cubic TbNiSb(100) with a hexagonal TaSi₂(10-10) overlayer | r2SCAN+rVV10 (remark: this method failed a lab check: work of separation) | work of separation 2.73 J m⁻²
cubic CuI(110) with a hexagonal NbN(10-10) overlayer | r2SCAN+rVV10 (remark: this method failed a lab check: work of separation) | work of separation 0.631 J m⁻²
cubic Li₂S(111) with a trigonal MgI₂(0001) overlayer | r2SCAN+rVV10 | work of separation 0.235 J m⁻² | smallest cross-interface atomic separation 3.01 Å | interfacial dipole shift -0.245 eV
tetragonal BaHI(001) with a hexagonal MoP(10-10) overlayer | r2SCAN+rVV10 (remark: this method failed a lab check: work of separation) | work of separation 0.263 J m⁻²
cubic KZnF₃(110) with a hexagonal InN(11-20) overlayer | r2SCAN+rVV10 | work of separation 1.17 J m⁻² | smallest cross-interface atomic separation 1.92 Å | interfacial dipole shift -0.809 eV
cubic BP(111)B with a hexagonal BN(0001) overlayer | r2SCAN+rVV10 | work of separation 0.368 J m⁻² | smallest cross-interface atomic separation 2.88 Å | interfacial dipole shift -0.500 eV
tetragonal AgAlS₂(101) with a tetragonal AgGaS₂(101) overlayer | r2SCAN+rVV10 | work of separation 1.35 J m⁻² | smallest cross-interface atomic separation 2.25 Å | interfacial dipole shift -0.395 eV
cubic CdF₂(111) with a cubic Ta(110) overlayer | r2SCAN+rVV10 (remark: this method failed a lab check: work of separation) | work of separation 2.28 J m⁻²